Computed values

formula & space group & case & functional & remark & result \\
\hline
Hf$_{2}$CSb & No. 166 & - & DFT-HSE06 & doubtful: it includes the strain energy of another functional's geometry & formation energy -0.77 eV/atom \\
AlZnPdTi & No. 216 & neutral antisite Ti on the Pd sublattice, pure-element reservoirs, 32-atom supercell & r2SCAN+SOC & - & formation energy E$_{f}$ 1.11 eV \\
Cu$_{3}$Ag$_{4}$ & No. 107 & - & PET-OMat-S (machine-learned potential) & - & V/N 15.2 Å³ per atom \\
CuTa & No. 129 & (101) surface, film thickness 10.4 Å & DFT-HSE06 & - & WF 4.49 eV \\
Ag3NO3Se & R3c & Au substituting for Ag, 1 in 12 & DFT-HSE06 & - & substitution energy E$_{sub}$ 0.39 eV \\
A15 AlMo$_{3}$ & No. 223 & substitutional Pb impurity at the Mo site, sublattice concentration 1/24 & DFT-r2SCAN & - & DOS near E$_{F}$ (about ±0.4 eV) 0.512 states/eV per atom \\
ZnCdMgO$_{3}$ & No. 10 & neutral O vacancy (next to 2 Cd and 4 Mg), 24 atoms/cell & r2SCAN-L & - & theoretical widest DOS gap near the Fermi level E$_{F}$ 1.456 eV; theoretical ε(lowest unoccupied) − ε(highest occupied) 1.456 eV \\
pseudo-hollandite Cr$_{5}$TlS$_{8}$ & - & neutral Cr vacancy (site 3 of 3), 28 atoms/cell & DFT-HSE06 & not the ground state; doubtful: a reported test of magnetic order or of stability may not show what is said of it & total spin magnetic moment of the cell 24 Bohr magnetons \\
BaZnAl3 & I-4m2 & (100) surface, 8.9 Å film & DFT-r2SCAN & - & WF 3.50 eV \\
WP2 & C2/m & (110) surface, 8.7 Å film & SCAN+rVV10 & - & DOS near E$_{F}$ (about ±0.2 eV) 0.447 states/eV per atom \\
Zn$_{2}$SrRb$_{2}$Se$_{3}$S & No. 8 & - & DFT-PBEsol & - & V/N 28.2 Å³ per atom \\
rhombohedral AlBiO$_{3}$ & No. 161 & substitutional Li impurity at the Al site, sublattice concentration 1/8 & DFT-HSE06 & - & a-axis lattice constant 5.379 Å; cell length c 13.49 Å; doped-site bond distance d$_{avg}$, averaged over the 6 nearest neighbours 2.142 Å; change in cell volume per atom 1.312 % \\
HfTaS2Se2 & P3m1 & neutral Se-on-S antisite (SeS) (next to 3 Ta), 24-atom cell, from the pure elements & optB88-vdW & doubtful: it includes the strain energy of another functional's geometry & formation energy E$_{f}$ 0.64 eV \\
Pd$_{7}$Fe & No. 139 & neutral antisite Fe on the Pd sublattice (next to 4 Fe and 8 Pd), 32 atoms/cell & DFT-PBEsol & - & mean outward relaxation of the nearest neighbours around the defect -0.032 Å; displacement d$_{max}$ of the most displaced host atom 0.055 Å \\
Ti6CuZn & P4/mmm & neutral N interstitial, 32-atom cell & DFT-r2SCAN & - & displacement d$_{max}$ of the most displaced host atom 0.083 Å \\
LiCsTeCl$_{6}$ & No. 149 & (11$\bar{2}$0) surface, film thickness 9.9 Å & DFT (LDA) & - & CBM depth below vacuum 5.22 eV \\